Relaxed structures from a DFT study of a Se vacancy near the interface of amorphous Al2O3 on monolayer WSe2

They can include metastable forms and reference structures, such as a clean host or a free molecule. Learned potentials proposed many of the starting structures, and made any amorphous part.

A periodic cell (Al64H8O100Se31W16, charge +2), relaxed in r2SCAN+rVV10:
219
Lattice="13.1978 0 0 0 11.4296 0 0 0 19.3007" pbc="T T T"
Se 0.552 0.861 1.588
Se 3.821 0.914 1.577
Se 7.092 0.904 1.574
Se 10.406 0.897 1.579
Se 2.212 3.836 1.617
Se 5.4 3.844 1.608
Se 8.735 3.755 1.587
Se 12.061 3.785 1.62
Se 0.61 6.59 1.611
Se 7 6.586 1.614
Se 10.372 6.634 1.593
Se 2.224 9.367 1.602
Se 5.394 9.373 1.591
Se 8.732 9.441 1.574
Se 12.082 9.461 1.572
W 0.524 2.772 3.244
W 10.417 2.817 3.246
W 12.02 5.696 3.248
W 7.06 8.493 3.247
W 10.43 8.529 3.245
W 2.197 11.363 3.243
W 5.456 11.357 3.235
W 8.746 11.351 3.232
W 12.063 11.375 3.237
W 3.814 2.819 3.276
W 7.076 2.828 3.25
W 8.741 5.632 3.26
W 2.322 5.742 3.286
W 5.35 5.702 3.339
W 3.813 8.329 3.292
W 0.53 8.485 3.251
Se 0.532 0.883 4.897
Se 3.825 0.889 4.922
Se 7.1 0.892 4.897
Se 10.404 0.891 4.892
Se 8.745 3.739 4.925
Se 2.156 3.787 4.921
Se 12.069 3.767 4.911
Se 0.537 6.574 4.902
Se 7.089 6.594 4.938
Se 10.391 6.626 4.921
Se 2.209 9.425 4.889
Se 5.413 9.442 4.904
Se 8.738 9.449 4.887
Se 12.076 9.475 4.91
Se 5.459 3.771 4.96
Se 3.811 6.59 5.105
H 1.458 8.374 7.298
H 1.735 11.282 7.254
H 9.592 6.324 7.552
O 12.358 0.586 7.665
O 9.747 10.264 7.749
H 7.473 8.435 7.802
O 7.007 9.293 7.778
O 1.513 10.52 7.811
O 1.447 2.131 7.867
O 9.499 5.445 7.927
O 1.384 7.674 7.963
Al 10.653 0.394 8.095
O 6.906 6.116 8.115
O 4.274 7.497 8.108
O 6.628 0.385 8.247
O 9.122 1.131 8.205
O 11.724 3.261 8.295
O 7.114 3.377 8.3
O 12.073 6.025 8.288
O 12.185 8.978 8.317
O 4.326 1.916 8.378
Al 13.011 2.165 8.438
Al 8.06 10.851 8.366
O 4.436 4.716 8.506
Al 5.362 8.922 8.514
O 4.244 10.277 8.603
Al 13.028 10.577 8.619
Al 5.418 3.277 8.707
Al 12.919 7.398 8.715
Al 10.973 4.755 8.825
Al 7.982 4.955 8.809
Al 5.409 6.292 8.899
Al 5.086 0.389 8.973
Al 2.775 7.326 9.027
Al 10.608 9.421 9.039
Al 2.652 1.99 9.062
Al 8.31 2.34 9.111
Al 2.483 10.258 9.4
O 9.369 3.7 9.524
O 11.388 11.014 9.645
O 2.307 5.835 9.801
O 5.982 7.985 9.836
O 9.798 8.178 9.865
O 2.735 0.467 10.012
O 0.758 10.065 10.039
O 8.398 10.458 10.098
O 13.183 1.712 10.201
Al 3.612 4.607 10.158
O 2.926 8.644 10.223
O 2.489 3.179 10.39
O 5.317 3.352 10.52
O 0.127 7.402 10.469
O 7.753 1.711 10.623
O 7.626 5 10.647
O 10.692 5.494 10.638
O 4.922 5.888 10.639
O 5.133 0.591 10.714
Al 1.037 5.959 11.104
Al 8.564 8.939 11.124
Al 11.985 0.714 11.157
Al 9.272 4.431 11.236
O 0.098 4.434 11.257
Al 10.735 7.236 11.284
Al 8.583 0.262 11.445
Al 0.008 9.188 11.395
Al 6.162 1.786 11.541
Al 0.94 2.766 11.5
Al 5.792 7.658 11.522
Al 6.039 4.727 11.581
Al 3.556 0.567 11.662
O 10.266 0.913 11.65
O 11.479 8.845 11.701
O 9.117 7.433 11.975
Al 3.013 8.599 12.021
O 6.937 8.919 12.033
O 10.477 3.455 12.152
Al 11.766 4.701 12.177
O 12.664 10.816 12.247
O 2.091 6.21 12.444
O 3.626 10.316 12.398
O 1.905 0.994 12.532
O 9.107 10.075 12.489
O 7.09 0.419 12.554
O 12.598 1.834 12.628
O 6.634 3.265 12.635
O 6.485 6.335 12.634
O 1.33 8.835 12.56
O 11.707 6.455 12.659
O 4.429 7.77 12.657
O 4.354 1.859 12.786
O 4.56 4.747 13.03
O 1.844 3.45 13.051
O 8.789 5.082 13.118
Al 10.864 9.988 13.076
Al 10.621 1.909 13.227
Al 8.146 6.723 13.169
Al 0.354 0.489 13.474
Al 7.415 9.637 13.619
Al 2.69 5.109 13.695
O 8.771 2.186 13.793
O 12.265 4.272 13.832
Al 5.061 6.445 13.82
Al 2.786 1.943 13.882
Al 5.237 3.192 13.917
Al 7.971 3.742 13.855
O 10.851 0.072 14.052
Al 7.54 0.985 14.139
Al 3.994 10.354 14.126
Al 11.861 7.054 14.293
Al 1.222 8.964 14.298
Al 0.54 3.551 14.361
O 7.946 8.014 14.363
O 11.029 8.677 14.378
O 5.627 9.944 14.626
O 0.536 10.543 14.716
O 0.981 1.857 14.846
O 3.619 6.182 14.838
O 7.976 10.866 14.802
O 3.374 0.44 14.856
O 6.179 1.798 14.932
O 6.611 4.299 14.857
O 2.922 9.086 14.851
O 11.041 2.311 14.986
O 3.705 3.181 14.954
O 1.461 4.913 15.024
O 0.267 7.632 14.959
Al 11.271 4.054 15.332
O 11.173 5.943 15.499
O 5.909 6.929 15.471
Al 10.689 0.641 15.739
O 9.51 4.177 15.992
Al 7.626 7.627 16.108
Al 10.621 8.936 16.122
O 12.868 3.61 16.256
Al 4.45 6.423 16.355
Al 5.82 10.143 16.403
O 9.031 1.199 16.454
O 9.472 7.699 16.55
O 9.982 10.466 16.543
Al 0.247 10.566 16.543
Al 3.267 0.518 16.627
O 12.29 0.513 16.565
Al 0.319 1.842 16.631
Al 6.687 4.701 16.558
Al 8.293 10.909 16.552
Al 6.135 1.764 16.706
Al 3.681 3.485 16.712
Al 0.956 4.832 16.701
Al 9.732 5.93 16.701
Al 3.084 8.953 16.665
Al 0.239 7.803 16.777
O 7.234 9.211 16.839
O 7.838 5.969 16.915
O 12.206 9.067 16.902
O 4.913 4.787 16.999
O 1.399 9.169 17.026
O 4.12 10.384 16.972
O 6.65 0.15 17.096
O 1.561 0.511 17.081
Al 9.029 2.821 17.05
O 4.381 1.869 17.168
O 7.21 3.103 17.273
O 2.107 3.685 17.384
O 3.793 7.595 17.377
O 0.414 6.265 17.496
O 10.607 5.516 18.199
H 11.537 5.785 18.155
O 10.274 2.887 18.299
O 12.862 2.208 18.407
H 11.862 2.408 18.354
H 10.477 3.853 18.417
H 0.082 2.99 18.792

A periodic cell (Al64H8O100Se31W16, charge +2), relaxed in r2SCAN+rVV10:
219
Lattice="13.1978 0 0 0 11.4296 0 0 0 19.3007" pbc="T T T"
Se 0.545 0.917 1.589
Se 3.815 0.97 1.577
Se 7.087 0.96 1.575
Se 10.401 0.952 1.582
Se 8.729 3.811 1.587
Se 12.055 3.839 1.62
Se 2.204 3.89 1.618
Se 5.393 3.901 1.608
Se 0.603 6.646 1.609
Se 6.994 6.643 1.613
Se 10.365 6.691 1.592
Se 2.217 9.424 1.602
Se 5.388 9.43 1.591
Se 8.726 9.499 1.576
Se 12.075 9.518 1.574
W 12.057 0.001 3.24
W 0.517 2.825 3.247
W 7.069 2.885 3.249
W 10.412 2.873 3.248
W 12.014 5.752 3.246
W 7.053 8.551 3.247
W 10.423 8.586 3.247
W 2.19 11.421 3.243
W 5.451 11.413 3.236
W 8.74 11.409 3.234
W 3.808 2.876 3.276
W 8.734 5.689 3.259
W 2.314 5.798 3.285
W 5.345 5.758 3.338
W 3.807 8.387 3.292
W 0.523 8.54 3.251
Se 0.527 0.938 4.903
Se 3.819 0.945 4.922
Se 10.399 0.947 4.897
Se 7.093 0.951 4.899
Se 2.149 3.843 4.922
Se 8.738 3.795 4.923
Se 12.063 3.824 4.913
Se 0.529 6.63 4.901
Se 7.082 6.651 4.938
Se 10.385 6.682 4.921
Se 2.203 9.482 4.886
Se 5.407 9.499 4.906
Se 8.731 9.507 4.888
Se 12.071 9.53 4.912
Se 5.453 3.828 4.96
Se 3.803 6.646 5.102
H 1.85 11.049 7.256
H 1.442 8.445 7.43
H 9.603 6.29 7.533
O 12.385 0.536 7.685
H 7.486 8.381 7.821
O 7.02 9.238 7.803
O 9.761 10.234 7.763
O 1.451 2.114 7.876
O 9.506 5.417 7.921
O 1.375 7.619 7.94
O 1.556 10.383 7.89
Al 10.671 0.364 8.109
O 6.904 6.085 8.108
O 4.287 7.448 8.114
O 6.62 0.326 8.241
O 9.134 1.099 8.212
O 11.717 3.21 8.308
O 7.13 3.342 8.291
O 12.086 5.973 8.294
O 12.2 8.949 8.344
O 4.331 1.858 8.375
Al 8.067 10.816 8.372
Al 13.02 2.128 8.451
O 4.45 4.661 8.476
Al 5.381 8.862 8.545
Al 5.432 3.22 8.687
Al 12.917 7.358 8.715
O 4.257 10.197 8.709
Al 13.057 10.541 8.658
Al 10.971 4.714 8.827
Al 7.985 4.93 8.8
Al 5.413 6.241 8.911
Al 5.089 0.335 8.996
Al 2.768 7.237 8.988
Al 2.656 1.924 9.062
Al 8.332 2.319 9.112
Al 10.621 9.397 9.057
O 9.376 3.688 9.527
Al 2.513 10.158 9.544
O 11.396 10.988 9.667
O 2.281 5.739 9.755
O 5.992 7.918 9.865
O 9.797 8.159 9.876
O 2.738 0.418 10.025
Al 3.62 4.529 10.115
O 0.761 10.027 10.097
O 8.397 10.443 10.107
O 13.186 1.675 10.215
O 2.874 8.466 10.276
O 2.499 3.12 10.392
O 5.326 3.327 10.503
O 0.108 7.347 10.476
O 7.762 1.701 10.62
O 7.619 4.984 10.636
O 10.692 5.48 10.649
O 4.866 5.834 10.63
O 5.144 0.598 10.722
Al 1.011 5.89 11.036
Al 8.564 8.935 11.141
Al 11.974 0.698 11.171
Al 9.263 4.423 11.239
O 0.101 4.391 11.278
Al 10.731 7.224 11.294
Al 13.187 9.18 11.442
Al 8.579 0.25 11.454
Al 6.172 1.788 11.533
Al 0.969 2.697 11.519
Al 6.028 4.724 11.563
Al 5.769 7.708 11.561
Al 3.568 0.546 11.675
O 10.258 0.903 11.66
O 11.464 8.836 11.716
O 9.113 7.431 11.989
Al 2.811 8.032 12.05
O 6.928 8.942 12.046
O 10.462 3.447 12.157
Al 11.754 4.689 12.18
O 12.651 10.807 12.278
O 2.149 6.285 12.359
O 3.597 10.348 12.379
O 1.861 1.063 12.507
O 9.101 10.074 12.5
O 7.089 0.428 12.559
O 12.567 1.825 12.642
O 6.624 3.272 12.629
O 6.479 6.338 12.618
O 1.283 8.774 12.603
O 11.707 6.448 12.672
O 4.418 7.737 12.707
O 4.336 1.88 12.791
O 1.85 3.498 13.048
O 4.547 4.747 13.031
O 8.778 5.081 13.116
Al 10.849 9.993 13.092
Al 10.614 1.906 13.237
Al 8.137 6.721 13.174
Al 0.337 0.505 13.488
Al 7.378 9.641 13.642
Al 2.717 5.091 13.696
O 8.761 2.194 13.803
O 12.249 4.266 13.832
Al 5.092 6.415 13.847
Al 2.784 1.942 13.883
Al 5.223 3.182 13.907
Al 7.956 3.747 13.856
O 10.83 0.077 14.07
Al 7.533 0.991 14.144
Al 3.965 10.316 14.063
Al 11.854 7.066 14.303
Al 1.207 8.997 14.328
Al 0.537 3.577 14.36
O 7.923 8.009 14.369
O 11.017 8.685 14.392
O 5.607 9.934 14.616
O 0.525 10.572 14.735
O 3.358 0.427 14.84
O 0.98 1.882 14.842
O 6.593 4.323 14.848
O 3.619 6.178 14.835
O 7.958 10.871 14.812
O 6.172 1.814 14.93
O 2.904 9.079 14.873
O 11.028 2.317 15
O 3.689 3.198 14.951
O 1.439 4.967 14.994
O 0.252 7.655 14.983
Al 11.259 4.061 15.334
O 11.164 5.949 15.503
O 5.9 6.922 15.494
Al 10.675 0.652 15.755
O 9.499 4.189 15.993
Al 7.618 7.634 16.121
Al 10.611 8.95 16.135
O 12.871 3.634 16.245
Al 4.428 6.429 16.366
Al 5.8 10.154 16.39
O 9.013 1.208 16.462
Al 3.257 0.518 16.608
O 12.28 0.537 16.58
Al 0.313 1.867 16.631
Al 6.672 4.718 16.554
O 9.463 7.709 16.557
O 9.966 10.477 16.559
Al 0.237 10.592 16.565
Al 8.275 10.917 16.562
Al 6.122 1.775 16.704
Al 3.673 3.493 16.711
Al 0.949 4.868 16.684
Al 9.724 5.938 16.707
Al 3.069 8.966 16.678
Al 0.226 7.829 16.797
O 7.215 9.22 16.839
O 7.832 5.976 16.924
O 12.192 9.092 16.92
O 4.9 4.794 17.003
O 1.385 9.195 17.049
O 4.109 10.392 16.983
O 6.63 0.159 17.093
O 1.554 0.537 17.081
Al 9.014 2.834 17.051
O 4.367 1.876 17.157
O 7.195 3.117 17.266
O 2.096 3.718 17.364
O 3.761 7.595 17.385
O 0.403 6.284 17.502
O 10.598 5.528 18.205
H 11.53 5.794 18.16
O 10.258 2.901 18.3
O 12.853 2.247 18.404
H 11.852 2.432 18.353
H 10.46 3.867 18.421
H 0.063 3.039 18.782

A periodic cell (Al64H8O100Se31W16, charge +1, net moment 1 μB), relaxed in r2SCAN+rVV10:
219
Lattice="13.1978 0 0 0 11.4296 0 0 0 19.3007" pbc="T T T"
Se 7.167 0.877 1.545
Se 0.627 0.869 1.601
Se 3.875 0.905 1.573
Se 10.498 0.887 1.578
Se 2.284 3.834 1.605
Se 5.483 3.822 1.609
Se 8.813 3.758 1.592
Se 12.136 3.776 1.621
Se 0.68 6.589 1.62
Se 7.083 6.585 1.589
Se 10.494 6.629 1.591
Se 2.291 9.365 1.593
Se 5.474 9.381 1.582
Se 8.817 9.448 1.564
Se 12.159 9.443 1.585
W 7.168 2.762 3.237
W 10.47 2.8 3.246
W 8.846 5.675 3.241
W 7.152 8.485 3.232
W 10.476 8.516 3.247
W 2.265 11.338 3.245
W 5.519 11.367 3.225
W 8.824 11.367 3.225
W 12.15 11.352 3.244
W 0.615 2.814 3.256
W 3.877 2.818 3.268
W 2.343 5.696 3.322
W 5.401 5.72 3.288
W 12.136 5.657 3.268
W 3.888 8.351 3.284
W 0.621 8.486 3.26
Se 0.61 0.886 4.892
Se 3.892 0.883 4.914
Se 7.171 0.872 4.907
Se 10.481 0.881 4.895
Se 8.812 3.749 4.902
Se 12.136 3.742 4.922
Se 5.539 3.773 4.916
Se 0.606 6.574 4.933
Se 7.151 6.59 4.904
Se 10.481 6.619 4.926
Se 2.29 9.418 4.908
Se 5.494 9.442 4.888
Se 8.804 9.454 4.882
Se 12.145 9.458 4.911
Se 2.236 3.772 4.955
Se 3.884 6.588 5.073
H 1.462 8.247 7.218
H 1.728 11.242 7.207
H 9.576 6.288 7.498
O 12.357 0.59 7.677
H 7.468 8.465 7.783
O 6.996 9.318 7.789
O 9.734 10.271 7.761
O 1.504 10.526 7.818
O 1.431 2.174 7.893
O 9.484 5.439 7.935
O 1.37 7.668 7.988
Al 10.646 0.403 8.081
O 6.894 6.122 8.129
O 4.258 7.506 8.121
O 9.115 1.135 8.217
O 6.625 0.416 8.278
O 11.694 3.249 8.329
O 7.093 3.384 8.313
O 12.061 6.017 8.32
O 12.169 8.976 8.333
O 4.309 1.926 8.393
Al 12.997 2.169 8.449
Al 8.05 10.865 8.37
O 4.418 4.728 8.523
Al 5.351 8.931 8.512
O 4.239 10.29 8.61
Al 13.021 10.574 8.614
Al 5.398 3.288 8.71
Al 12.904 7.397 8.721
Al 10.952 4.75 8.834
Al 7.967 4.958 8.815
Al 5.394 6.299 8.9
Al 5.074 0.402 8.982
Al 2.764 7.331 9.043
Al 10.594 9.43 9.047
Al 2.636 2.002 9.076
Al 8.285 2.338 9.114
Al 2.471 10.269 9.393
O 9.342 3.701 9.534
O 11.376 11.019 9.65
O 2.305 5.843 9.83
O 5.971 8 9.838
O 9.78 8.189 9.876
O 2.721 0.473 10.022
O 0.746 10.071 10.041
O 8.375 10.464 10.105
O 13.171 1.716 10.217
Al 3.607 4.611 10.181
O 2.917 8.659 10.229
O 2.48 3.183 10.414
O 5.298 3.365 10.53
O 0.123 7.408 10.476
O 7.742 1.721 10.639
O 5.117 0.603 10.726
O 7.61 5.007 10.659
O 10.665 5.494 10.65
O 4.92 5.905 10.651
Al 1.02 5.96 11.116
Al 8.537 8.942 11.126
Al 11.969 0.71 11.156
Al 9.249 4.426 11.242
O 0.076 4.435 11.261
Al 10.71 7.238 11.287
Al 13.194 9.189 11.394
Al 8.566 0.263 11.451
Al 0.919 2.773 11.505
Al 5.767 7.647 11.518
Al 6.152 1.792 11.552
Al 6.03 4.73 11.591
Al 3.539 0.579 11.67
O 10.25 0.91 11.656
O 11.467 8.842 11.709
O 9.093 7.436 11.981
Al 3.005 8.631 12.021
O 6.911 8.914 12.04
O 10.456 3.454 12.158
Al 11.743 4.702 12.178
O 12.649 10.815 12.249
O 3.62 10.329 12.411
O 1.888 0.985 12.546
O 2.053 6.194 12.469
O 9.086 10.072 12.491
O 7.072 0.418 12.562
O 12.576 1.83 12.64
O 6.617 3.27 12.647
O 6.461 6.335 12.647
O 1.322 8.84 12.562
O 11.686 6.456 12.661
O 4.403 7.771 12.656
O 4.331 1.864 12.799
O 4.535 4.748 13.033
O 1.817 3.442 13.062
O 8.767 5.084 13.128
Al 10.844 9.984 13.078
Al 10.604 1.905 13.227
Al 8.124 6.724 13.174
Al 0.335 0.485 13.479
Al 7.387 9.632 13.623
Al 2.662 5.099 13.71
O 8.751 2.183 13.789
O 12.242 4.27 13.833
Al 5.03 6.447 13.823
Al 2.761 1.942 13.894
Al 5.217 3.193 13.922
Al 7.962 3.746 13.884
O 10.828 0.066 14.055
Al 7.525 0.982 14.148
Al 3.973 10.359 14.141
Al 11.836 7.052 14.295
Al 1.203 8.957 14.301
Al 0.511 3.543 14.371
O 7.92 8.012 14.368
O 11.001 8.673 14.382
O 5.604 9.94 14.636
O 0.516 10.535 14.718
O 3.591 6.18 14.844
O 7.954 10.857 14.803
O 3.356 0.442 14.87
O 6.161 1.795 14.937
O 0.963 1.851 14.856
O 6.582 4.298 14.866
O 2.903 9.086 14.857
O 11.013 2.306 14.985
O 3.684 3.184 14.959
O 1.435 4.901 15.036
O 0.241 7.627 14.959
Al 11.241 4.048 15.329
O 11.136 5.936 15.49
O 5.877 6.934 15.473
Al 10.666 0.637 15.74
O 9.455 4.168 15.953
Al 7.596 7.623 16.11
Al 10.594 8.932 16.126
O 12.834 3.603 16.254
O 8.995 1.193 16.433
Al 4.423 6.42 16.359
Al 5.794 10.136 16.415
O 9.444 7.693 16.547
O 9.957 10.463 16.548
Al 0.223 10.561 16.546
Al 3.242 0.512 16.642
O 12.269 0.508 16.555
Al 0.302 1.84 16.646
Al 6.655 4.693 16.569
Al 8.267 10.901 16.555
Al 6.11 1.757 16.711
Al 3.652 3.477 16.718
Al 0.921 4.815 16.712
Al 9.695 5.921 16.689
Al 3.058 8.949 16.674
Al 0.214 7.796 16.781
O 7.211 9.206 16.843
O 7.806 5.965 16.91
O 12.181 9.061 16.898
Al 8.999 2.814 17.036
O 4.881 4.784 17.004
O 1.373 9.161 17.024
O 4.096 10.378 16.98
O 6.624 0.143 17.098
O 1.537 0.497 17.084
O 4.358 1.865 17.172
O 7.183 3.096 17.274
O 2.067 3.648 17.372
O 3.77 7.592 17.381
O 0.39 6.256 17.489
O 10.556 5.477 18.172
H 11.479 5.769 18.173
O 10.254 2.864 18.262
O 12.828 2.175 18.401
H 11.83 2.375 18.353
H 10.454 3.828 18.403
H 0.04 2.919 18.863

A periodic cell (Al64H8O100Se31W16, charge -3, net moment 1 μB), relaxed in r2SCAN+rVV10:
219
Lattice="13.1978 0 0 0 11.4296 0 0 0 19.3007" pbc="T T T"
Se 5.618 3.744 1.548
Se 2.365 9.341 1.505
Se 0.73 0.825 1.615
Se 7.26 0.835 1.567
Se 3.972 0.855 1.606
Se 10.597 0.851 1.638
Se 8.928 3.708 1.623
Se 2.428 3.79 1.594
Se 12.267 3.771 1.643
Se 7.173 6.495 1.635
Se 0.807 6.595 1.65
Se 5.513 9.3 1.637
Se 8.909 9.404 1.556
Se 12.255 9.417 1.603
Se 10.603 6.591 1.662
W 7.268 8.434 3.236
W 5.619 11.3 3.241
W 8.886 11.287 3.241
W 7.26 2.737 3.263
W 0.729 2.77 3.264
W 4.061 2.801 3.275
W 10.615 2.797 3.278
W 5.534 5.503 3.348
W 8.927 5.605 3.279
W 12.26 5.631 3.304
W 2.588 5.7 3.252
W 3.808 8.356 3.326
W 10.561 8.5 3.267
W 0.769 8.55 3.282
W 2.341 11.235 3.253
W 12.274 11.306 3.272
Se 3.982 0.84 4.897
Se 7.254 0.817 4.912
Se 10.567 0.83 4.886
Se 0.737 0.859 4.906
Se 8.926 3.701 4.93
Se 12.29 3.723 4.946
Se 2.373 3.758 4.91
Se 7.263 6.546 4.919
Se 0.787 6.567 4.893
Se 10.588 6.59 4.936
Se 5.57 9.368 4.874
Se 8.879 9.391 4.903
Se 12.239 9.417 4.943
Se 5.675 3.668 5.012
Se 2.369 9.428 5.017
Se 4.049 6.556 5.072
H 1.356 7.481 7.006
H 1.652 11.129 7.076
Al 10.514 0.467 7.348
H 9.516 6.242 7.353
H 7.469 8.631 7.545
O 12.227 0.61 7.743
O 9.718 10.309 7.72
O 6.982 9.432 7.799
O 9.444 5.488 7.946
O 1.438 10.637 7.879
O 1.341 2.233 7.954
O 1.312 7.654 7.972
O 9.119 1.173 8.09
O 4.217 7.523 8.111
O 6.848 6.125 8.153
O 11.677 3.334 8.339
O 7.07 3.404 8.306
O 12.133 9.041 8.328
O 6.648 0.527 8.389
O 4.269 1.947 8.404
O 12.023 6.083 8.354
Al 5.33 8.95 8.447
Al 8.057 10.938 8.351
Al 12.9 2.183 8.471
O 4.37 4.74 8.528
O 4.24 10.324 8.612
Al 5.37 3.308 8.663
Al 12.85 7.477 8.71
Al 12.961 10.627 8.681
Al 10.921 4.813 8.811
Al 7.938 4.968 8.798
Al 5.341 6.315 8.877
Al 5.055 0.439 8.994
Al 8.276 2.33 9.041
Al 2.712 7.355 9.007
Al 2.587 2.022 9.068
Al 10.593 9.593 9.071
Al 2.451 10.308 9.359
O 9.309 3.718 9.508
O 2.292 5.876 9.848
O 5.926 8.039 9.807
O 9.845 8.293 9.911
O 11.503 10.918 9.853
O 2.723 0.502 10.034
O 0.775 10.088 10.07
O 8.418 10.511 10.088
Al 3.576 4.633 10.176
O 2.897 8.68 10.197
O 13.128 1.747 10.252
O 2.462 3.205 10.426
O 5.314 3.371 10.507
O 0.079 7.452 10.481
O 7.792 1.758 10.622
O 4.907 5.916 10.638
O 5.117 0.636 10.744
O 7.599 5.026 10.661
O 10.632 5.52 10.655
Al 0.979 5.997 11.098
Al 8.554 8.976 11.102
Al 11.952 0.683 11.159
Al 9.23 4.423 11.209
O 0.039 4.469 11.257
Al 10.711 7.276 11.287
Al 8.587 0.299 11.438
Al 13.168 9.246 11.408
Al 6.193 1.829 11.505
Al 0.877 2.81 11.49
Al 5.748 7.675 11.479
Al 6.02 4.743 11.566
Al 3.531 0.615 11.672
O 10.249 0.929 11.696
O 11.485 8.83 11.842
O 9.066 7.449 11.946
Al 2.988 8.689 11.981
O 6.904 8.941 12.004
O 10.429 3.473 12.153
Al 11.705 4.727 12.175
O 12.653 10.839 12.309
O 3.622 10.358 12.405
O 7.09 0.448 12.543
O 1.993 6.187 12.471
O 9.079 10.082 12.495
O 1.881 0.974 12.572
O 6.608 3.288 12.638
O 6.43 6.364 12.622
O 4.37 7.795 12.609
O 1.319 8.862 12.565
O 12.564 1.857 12.683
O 11.637 6.461 12.681
O 4.291 1.892 12.808
O 1.776 3.444 13.05
O 4.507 4.761 13.004
O 8.739 5.112 13.138
Al 8.096 6.742 13.139
Al 10.832 9.992 13.125
Al 10.599 1.926 13.232
Al 0.331 0.506 13.506
Al 7.395 9.654 13.587
Al 2.613 5.093 13.694
O 8.735 2.21 13.775
O 12.205 4.288 13.829
Al 4.979 6.468 13.775
Al 2.735 1.951 13.901
Al 5.196 3.202 13.896
Al 7.961 3.777 13.921
O 10.803 0.073 14.089
Al 7.528 1 14.144
Al 3.952 10.375 14.14
Al 11.789 7.078 14.306
O 7.9 8.029 14.336
Al 1.186 8.97 14.306
Al 0.463 3.529 14.362
O 10.944 8.687 14.437
O 5.587 9.964 14.617
O 0.51 10.549 14.737
O 3.543 6.194 14.801
O 7.943 10.862 14.786
O 3.347 0.454 14.882
O 6.148 1.798 14.922
O 0.971 1.865 14.872
O 3.666 3.203 14.939
O 6.53 4.303 14.854
O 2.891 9.099 14.857
O 10.98 2.328 14.983
O 1.407 4.881 15.027
O 0.2 7.652 14.953
Al 11.208 4.065 15.331
O 5.816 6.977 15.409
O 11.078 5.945 15.484
Al 10.668 0.67 15.764
O 9.375 4.17 15.879
Al 7.546 7.642 16.069
O 12.782 3.619 16.237
Al 10.566 8.946 16.182
Al 4.38 6.435 16.311
O 8.945 1.209 16.377
Al 5.774 10.144 16.399
O 12.287 0.56 16.549
Al 8.247 10.916 16.545
Al 6.594 4.688 16.56
Al 9.611 5.926 16.649
O 9.395 7.706 16.556
O 9.94 10.492 16.581
Al 0.218 10.597 16.565
Al 3.236 0.511 16.659
Al 6.092 1.761 16.7
Al 0.372 1.902 16.711
Al 3.604 3.457 16.699
Al 0.88 4.795 16.702
Al 3.039 8.964 16.685
O 7.725 5.986 16.818
Al 0.206 7.81 16.795
O 7.188 9.217 16.807
O 12.164 9.069 16.918
Al 8.967 2.824 17.01
O 4.811 4.792 16.964
O 1.354 9.181 17.004
O 4.087 10.382 16.97
O 6.603 0.149 17.072
O 1.542 0.489 17.093
O 4.346 1.872 17.149
O 7.152 3.108 17.248
O 1.963 3.485 17.261
O 3.765 7.602 17.349
O 0.526 6.282 17.444
O 10.284 2.796 18.146
O 10.338 5.366 18.119
O 12.834 2.169 18.41
H 11.832 2.326 18.355
H 10.436 3.745 18.392
H 10.513 5.964 18.856
H 13.187 2.812 19.044
